Crystal & Symmetry & Method & Result \\
\hline
GaZnPdCa & #160 & r2SCAN & Bader volume averaged over Ca sites 15.2 Å³; Bader volume averaged over Pd sites 25.5 Å³; Bader volume averaged over Zn sites 21.4 Å³; Bader volume averaged over Ga sites 20.7 Å³ \\
C$_{16}$H$_{17}$NO$_{4}$S$_{2}$ & #2 & r2SCAN+rVV10 & Bader volume averaged over C sites 8.7 Å³; Bader volume averaged over H sites 6.1 Å³; Bader volume averaged over O sites 14.8 Å³; Bader volume averaged over N sites 11.2 Å³; Bader volume averaged over S sites 28.1 Å³ \\
ScLa$_{4}$Sb$_{5}$ & #139 & r2SCAN+rVV10 & Bader volume averaged over La sites 24.0 Å³; Bader volume averaged over Sc sites 14.3 Å³; Bader volume averaged over Sb sites 44.2 Å³ \\
terlinguaite (Hg$_{2}$OCl) & - & r2SCAN & Bader volume averaged over Hg sites 21.8 Å³; Bader volume averaged over O sites 12.7 Å³; Bader volume averaged over Cl sites 26.6 Å³ \\
Ni$_{6}$MnW & #123 & r2SCAN & Bader volume averaged over W sites 13.2 Å³; Bader volume averaged over Mn sites 10.3 Å³; Bader volume averaged over Ni sites 11.3 Å³ \\
Li14Mn2Se9 & P-3 & r2SCAN & Bader volume averaged over Li sites 3.8 Å³; Bader volume averaged over Mn sites 14.9 Å³; Bader volume averaged over Se sites 45.3 Å³ \\
U$_{2}$CrK$_{2}$Se$_{6}$ & #12 & r2SCAN+rVV10 & Bader volume averaged over K sites 22.3 Å³; Bader volume averaged over Cr sites 11.7 Å³; Bader volume averaged over U sites 21.4 Å³; Bader volume averaged over Se sites 36.8 Å³ \\
K2HgZn2H6 & P-1 & r2SCAN & Bader volume averaged over K sites 22.7 Å³; Bader volume averaged over Hg sites 46.1 Å³; Bader volume averaged over Zn sites 16.9 Å³; Bader volume averaged over H sites 12.8 Å³ \\
Ru$_{4}$Ta$_{3}$Sc & #47 & r2SCAN & Bader volume averaged over Sc sites 9.5 Å³; Bader volume averaged over Ta sites 13.7 Å³; Bader volume averaged over Ru sites 19.0 Å³ \\
CsHoSe$_{2}$O$_{8}$ & #147 & r2SCAN & Bader volume averaged over Cs sites 37.5 Å³; Bader volume averaged over Ho sites 13.3 Å³; Bader volume averaged over Se sites 8.5 Å³; Bader volume averaged over O sites 18.4 Å³ \\
Pt$_{3}$Pd$_{4}$Cr$_{2}$ & #12 & r2SCAN & Bader volume averaged over Cr sites 10.1 Å³; Bader volume averaged over Pd sites 15.1 Å³; Bader volume averaged over Pt sites 17.5 Å³ \\
ZnSr$_{2}$ & #62 & r2SCAN & Bader volume averaged over Sr sites 27.1 Å³; Bader volume averaged over Zn sites 58.0 Å³ \\
KErMo2O8 & Pbcn & r2SCAN & Bader volume averaged over K sites 20.6 Å³; Bader volume averaged over Er sites 12.2 Å³; Bader volume averaged over Mo sites 9.9 Å³; Bader volume averaged over O sites 15.6 Å³ \\
Ba4Ag2N & P21/m & r2SCAN & Bader volume averaged over Ba sites 38.0 Å³; Bader volume averaged over Ag sites 53.3 Å³; Bader volume averaged over N sites 22.7 Å³ \\
Al$_{3}$CoLu$_{2}$ & #194 & r2SCAN & Bader volume averaged over Lu sites 15.8 Å³; Bader volume averaged over Co sites 22.2 Å³; Bader volume averaged over Al sites 17.5 Å³ \\
Sr5As4 & Cmce & r2SCAN+rVV10 & Bader volume averaged over Sr sites 20.6 Å³; Bader volume averaged over As sites 40.7 Å³ \\
Au$_{2}$AgTa & #160 & r2SCAN & Bader volume averaged over Ta sites 15.2 Å³; Bader volume averaged over Ag sites 16.9 Å³; Bader volume averaged over Au sites 19.1 Å³ \\
BaCoP$_{2}$O$_{8}$ & #12 & r2SCAN+U & Bader volume averaged over Ba sites 24.4 Å³; Bader volume averaged over Co sites 6.5 Å³; Bader volume averaged over P sites 2.9 Å³; Bader volume averaged over O sites 14.3 Å³ \\
VMgRb$_{2}$Br$_{6}$ & #166 & r2SCAN+U+rVV10 & Bader volume averaged over Rb sites 29.5 Å³; Bader volume averaged over Mg sites 5.7 Å³; Bader volume averaged over V sites 12.0 Å³; Bader volume averaged over Br sites 37.1 Å³ \\
SnGa$_{2}$Co$_{2}$ & #164 & r2SCAN & Bader volume averaged over Co sites 13.2 Å³; Bader volume averaged over Ga sites 15.1 Å³; Bader volume averaged over Sn sites 18.0 Å³ \\
InYLa$_{2}$O$_{6}$ & #14 & r2SCAN & Bader volume averaged over La sites 18.7 Å³; Bader volume averaged over Y sites 11.9 Å³; Bader volume averaged over In sites 11.5 Å³; Bader volume averaged over O sites 14.3 Å³ \\
MnNi2InN & P4/mmm & r2SCAN & Bader volume averaged over Mn sites 10.5 Å³; Bader volume averaged over Ni sites 11.6 Å³; Bader volume averaged over In sites 17.4 Å³; Bader volume averaged over N sites 8.8 Å³ \\
W$_{13}$Nb$_{3}$ & #38 & r2SCAN & Bader volume averaged over Nb sites 13.8 Å³; Bader volume averaged over W sites 16.8 Å³ \\
GaCuZr & #194 & r2SCAN & Bader volume averaged over Zr sites 14.3 Å³; Bader volume averaged over Cu sites 16.3 Å³; Bader volume averaged over Ga sites 18.0 Å³ \\